1. wurtzite Al₀.₇₅Sc₀.₂₅N doped with 8.33% Ga on the cation sites, uniform switching path through layered-hexagonal, (0001) film, ε_biax = -1%, one quasirandom Al₃₂Sc₁₂Ga₄N₄₈ cell: DFT (LDA) (remark: not checked against measurements) polarization switching barrier 342.1 meV per formula unit, energy of the switched state relative to the initial state, with the dopant sites unchanged 4.8 meV per formula unit
2. an isolated pair of neutral Fe and Bi atoms, lowest electronic state found, relative to the separate atoms: scalar-relativistic r2SCAN (remark: not checked against measurements; lacks spin-orbit coupling, which matters here) interaction energy at a separation of 1.6 Å 14.12 eV, interaction energy at a separation of 1.8 Å 4.654 eV, interaction energy at a separation of 2 Å 0.549 eV, interaction energy at a separation of 2.2 Å -1.145 eV, interaction energy at a separation of 2.4 Å -1.623 eV
3. the gas-phase reaction Al(CH3CH(CH3)O)(CH3)2 + cyclo[CH2SiH2CH2SiH2] → Al(CH2SiH2CH2SiH2OCH(CH3)2)(CH3)2, second reactant: a molecular model of a carbosilane ring of two Si; surface modeled: a low-k organosilicate: ωB97X-D3(BJ) length of the first reactant's aluminum–oxygen bond undergoing reaction 1.70 Å, first-reactant Mayer bond order for the Al–O bond that undergoes reaction 1.14, Hirshfeld partial charge on the Al atom of the first reactant 0.61 e, length of the silicon–carbon bond that reacts in the second reactant 1.89 Å, MBO of the reacting Si–C bond in reactant 2 1.03, Si Hirshfeld charge (reaction site, second reactant) 0.34 e
4. anatase titanium dioxide, magnesium incorporated on the titanium sublattice: DFT-HSE06 (remark: this charge state isn't settled) shortest Mg–O bond length, q = -2 2.02 Å, Δr(Mg) from the lattice site, q = -2 0.00 Å
5. solid Sn(C8H15N2)2 (C8H15N2 has SMILES CC(C)(C)N=C1CCC[N-]1), crystal of discrete molecules packed in P21/c, 4 f.u. in the primitive cell: rev-vdW-DF2 (remark: this method missed its lab check on differences between like compounds; this functional's sublimation energies depend on the pseudopotentials) sublimation energy excluding zero-point and thermal contributions 128.4 kJ mol⁻¹, heat of sublimation at 298 K (approximated as static energy − 2RT) 123.4 kJ mol⁻¹, negative of the intermolecular lattice energy 137.1 kJ mol⁻¹, energy change on relaxing an isolated molecule from its crystal geometry -8.8 kJ mol⁻¹
6. (001)-oriented polar orthorhombic Hf₀.₅Zr₀.₅O₂ (space group Pca2_1) between short-circuited titanium-terminated TiN(111) electrodes, 8 cation planes thick, ordered alloy, rock-salt TiN strained to fit the film, abrupt single-domain model, polarization counted from cubic fluorite, polarized from bottom to top, with one O vacancy between cation planes 1 and 2 from the bottom, on a site that is fourfold in the bulk, one per 79 Å², neutral cell: r2SCAN+rVV10 (remark: not checked against measurements; the film became distorted at an interface) vacancy creation energy referred to O₂ at 0 K, with no correction 6.37 eV, number of electrons donated by the defect to the bottom electrode's own atoms (Bader analysis) 0.06, ΔNe (Bader, defect to top electrode's own atoms) -0.01
7. clean Mo(110), Cl atom (in Cl4W; bonded to W, and to 3 Mo of the surface) of the adsorbed product of the step WCl5 → WCl4* + Cl*, adsorbate coverage of 0.89 per nm²: PBEsol ΔSCF on r2SCAN+rVV10 geometries (remark: not checked against measurements; the product may have lower forms) Cl 2p3/2 binding energy shift relative to Cl bonded to H in gas-phase HCl (work function of the adsorbate-free surface added) -3.08 eV
8. β-Si3N4(0001) with 6.0 NH2 and 6.0 NH per nm², surface N atom (bonded to H and Si, and to Si of the adsorbate; donating an H bond to N; level with the adsorbate-free surface's top heavy atom) beside the adsorbed product of the step N-H* + SiH2(NEt2)2 → N-SiH2(NEt2)* + HNEt2, coverage 0.67 per nm²: r2SCAN on r2SCAN+rVV10 geometries (remark: the product may have lower forms) ground-state QTAIM charge of N -2.02 e, final-state Bader charge of N, including the core-hole charge -1.59 e
9. pair of neutral Ni and Cu atoms in vacuum, lowest-energy electronic state found: scalar-relativistic r2SCAN highest occupied one-electron energy level at an internuclear separation of 2 Å -3.81 eV
10. amorphous In-Ga-Zn-O (In:Ga:Zn = 5:1:3), O atom (bonded to 3 In and 1 Zn; 2.69 Å from the defect) at an O vacancy (charge 0; the missing O was bonded to 2 In, 1 Ga and 1 Zn; nearest metals Ga at 1.8 Å, In at 2.1 Å, In at 2.1 Å, Zn at 2.5 Å and Ga at 3.5 Å): DFT-r2SCAN (remark: not checked against measurements; a learned potential made the glass; with the core hole its sign may differ) initial-state O 1s binding energy relative to the average for oxygen in the defect-free film 0.04 eV, initial-state O 1s core-level binding energy shift relative to the same atom in the defect-free structure 0.19 eV
11. cyclo[CH(SiCl2)CHCHCHCH] adsorbed on Si-terminated TaSi2(10-12): optB88-vdW//rev-vdW-DF2 (remark: the same calculation in rev-vdW-DF2 missed its lab check) ΔE_form (ref. HCl(g), SiH₄(g), CH₄(g), H₂(g)) 2.51 eV
12. amorphous SiO₂ with 4.1 OH per 100 Å² of surface, RuO4 adsorbed on a full inhibitor layer of trimethoxy(phenyl)silane (bound by SiPh(OMe)3 + H* → SiC8H11O2* + CH4O; 2.1 per nm²), 1.45 nm² periodic slab model: transition-state theory on rev-vdW-DF2//r2SCAN+rVV10 (remark: not checked against measurements; one patch of a glass that a learned potential made; the slab has a lower form; with estimated vibrations) Arrhenius activation energy Ea,des for desorption of the intact molecule, T = 250 °C 0.30 eV, log10[k_des,mol (s⁻¹)] at 150 °C 11.8, log10[k_des,mol (s⁻¹)] at 250 °C 12.5, log10[k_des,mol (s⁻¹)] at 350 °C 13.0